tetragonal Ca5InAl2 (space group No. 140) was studied in r2SCAN meta-GGA, where its In-site V_zz equals 2.92 ×10²¹ V/m², its η of the EFG at In equals 0.00, its absolute value of the nuclear quadrupole coupling constant of indium equals 54.6 MHz, its highest NQR transition frequency for In equals 9.10 MHz, its Al-site V_zz equals -2.58 ×10²¹ V/m² and its η of the EFG at Al equals 0.26.
monoclinic ZnAuF6 (space group No. 14) was studied in r2SCAN meta-GGA, where its Au-site V_zz equals -22.9 ×10²¹ V/m² and its η of the EFG at Au equals 0.07.